Calculated properties

formula & case & functional & remark & valence band maximum with respect to the top-surface vacuum level [eV] & CBM vs. vacuum (top surface) [eV] \\
\hline
a 5-layer stack of H-MoTe2 in AbA BcB AbA BcB AbA stacking & sites lettered from the bottom, anions in capitals & LDA & not checked against measurements & -4.960 & -4.184 \\